Calculated properties

amorphous Ga-Zn oxide (Ga:Zn = 5:1) was studied in r²SCAN (remark: a learned potential made the glass), where its share of linked metal-oxygen polyhedra that share a corner equals 88 %, its share of linked metal-oxygen polyhedra that share an edge equals 12 % and its share of linked metal-oxygen polyhedra that share a face equals 0 %. amorphous indium gallium magnesium oxide with In:Ga:Mg = 1:1:1 was studied in r²SCAN (remark: a learned potential made the glass; not checked against measurements), where its share of linked metal-oxygen polyhedra that share a corner equals 75 %, its share of linked metal-oxygen polyhedra that share an edge equals 24 % and its share of linked metal-oxygen polyhedra that share a face equals 1 %. amorphous indium gallium tin oxide with In:Ga:Sn = 4:1:1 was studied in r²SCAN (remark: a learned potential made the glass; not checked against measurements), where its share of linked metal-oxygen polyhedra that share a corner equals 70 %, its share of linked metal-oxygen polyhedra that share an edge equals 29 % and its share of linked metal-oxygen polyhedra that share a face equals 1 %. Within r²SCAN, amorphous SnO2 (remark: a learned potential made the glass; not checked against measurements) is found to have a share of linked metal-oxygen polyhedra that share a corner of 71 %, a share of linked metal-oxygen polyhedra that share an edge of 28 % and a share of linked metal-oxygen polyhedra that share a face of 1 %. amorphous indium gallium zinc oxide with In:Ga:Zn = 4:1:1 was studied in r²SCAN (remark: a learned potential made the glass), where its share of linked metal-oxygen polyhedra that share a corner equals 72 %, its share of linked metal-oxygen polyhedra that share an edge equals 26 % and its share of linked metal-oxygen polyhedra that share a face equals 1 %. Within r²SCAN, amorphous InGaZnO4 (cooled at 3 K/ps) (remark: a learned potential made the glass) is found to have a share of linked metal-oxygen polyhedra that share a corner of 80 %, a share of linked metal-oxygen polyhedra that share an edge of 20 % and a share of linked metal-oxygen polyhedra that share a face of 0 %. amorphous In-Mg-O (In:Mg = 5:1) was studied in r²SCAN (remark: a learned potential made the glass; not checked against measurements), where its share of linked metal-oxygen polyhedra that share a corner equals 69 %, its share of linked metal-oxygen polyhedra that share an edge equals 29 % and its share of linked metal-oxygen polyhedra that share a face equals 1 %. Within r²SCAN, amorphous Sn-Zn-O (Sn:Zn = 2:1) (remark: a learned potential made the glass; not checked against measurements) is found to have a share of linked metal-oxygen polyhedra that share a corner of 74 %, a share of linked metal-oxygen polyhedra that share an edge of 25 % and a share of linked metal-oxygen polyhedra that share a face of 1 %.